First-principles data

DFT-PBEsol run on Al₂Ga₄N₅P in Cm, neutral missing Ga atom (site 3 of 4), 36-atom cell (remark: doubtful) finished: M_tot per cell = 0.909 μ_B
DFT-r2SCAN run on pyrite-type magnesium peroxide, Ta substituting for Mg, 1 in 8 (remark: doubtful: two programs disagree under PBEsol) finished: M_tot per cell = 3 μ_B
HISS run on magnesium vanadium oxide MgV₂O₄ in I4₁/amd, Hf substituting for vanadium, 1 in 8 finished: M_tot per cell = 3 μ_B, highest spin magnetic moment among all atomic sites = 1.808 μ_B
DFT-r2SCAN run on monoclinic gallium(III) sulfide in Cc, Pb substituting for Ga (site 2 of 2), 1 in 12 finished: M_tot per cell = 1 μ_B, highest spin magnetic moment among all atomic sites = 0.240 μ_B
DFT-r2SCAN run on wurtzite zinc sulfide in P6₃mc, Cr substituting for Zn, 12.5% Cr finished: M_tot per cell = 4 μ_B, highest spin magnetic moment among all atomic sites = 3.440 μ_B
r2SCAN+rVV10 run on NiFeCs₂C₆N₆ in Fm3̄m, neutral N-on-C antisite, 32-atom cell finished: M_tot per cell = 3 μ_B, highest spin magnetic moment among all atomic sites = 1.706 μ_B
r2SCAN+rVV10 run on boron nitride in F4̄3m, Co substituting for B, 3.7% Co finished: M_tot per cell = 2 μ_B, highest spin magnetic moment among all atomic sites = 1.483 μ_B
DFT-PBEsol run on half-Heusler TiPtGe in F-43m, Na substituting for Pt, 1 in 8 (remark: doubtful) finished: M_tot per cell = 0.401 μ_B, highest spin magnetic moment among all atomic sites = 0.046 μ_B